First-principles data

Formula	Space group	Case	Theory	Remark	Result
wurtzite GaN with Mg on 25% of the cation sites and Zr on 25% of the cation sites	-	stress-free, one quasi-random Ga24Mg12Zr12N48 cell	r2SCAN+rVV10	-	crystal density 5.122 g cm⁻³; effective polar phonon frequency for E ⊥ c 523 cm^-1; effective frequency of polar phonons polarized along c 405 cm^-1
Ru	P63/mmc	P migration by the interstitial mechanism, in the slowest direction, within the (001) plane	RPBE + harmonic transition-state theory on rescaled r2SCAN geometries and vibrations	not checked against measurements; the small cell strains the interstitial, raising its energy; the small cell strains the saddle, raising its energy; most of the impurity would be trapped at vacancies, so a measured diffusivity would be lower	log10 of the diffusion coefficient in m²/s at 100 °C -19.2; log10 of the diffusion coefficient in m²/s at 400 °C -13.4; log10 of the diffusion coefficient in m²/s at 800 °C -10.6; apparent activation energy of the diffusion coefficient at 400 °C 0.97 eV; log10 D_0 (D_0 in m²/s, T = 400 °C) -6.1